[rev-vdW-DF2] Ir(C2H4)2(acac) adsorbed on Ir(211) precovered with 4.4 Al per nm², 1.82 nm² cell, acac: acetylacetonate (remark: an adsorbed state may be short-lived): d_min(Ir–Al), adsorbate Ir to surface Al = 2.55 Å, shortest bond between an Ir atom of the adsorbate and an Ir atom of the surface = 3.04 Å, d_min(C–Ir), adsorbate C to surface Ir = 2.19 Å, d_min(C–Al), adsorbate C to surface Al = 2.45 Å, d_min(O–Al), adsorbate O to surface Al = 1.81 Å, r_max(Ir–C), adsorbate-internal bonds = 2.17 Å
[rev-vdW-DF2] Al/Ir-terminated IrAl(110) with adsorbed Ir(CO): d_min(Ir–Al), adsorbate Ir to surface Al = 2.38 Å, shortest bond between an Ir atom of the adsorbate and an Ir atom of the surface = 2.73 Å, Ir–C bond length in the adsorbate = 1.86 Å, C–O bond length in the adsorbate = 1.16 Å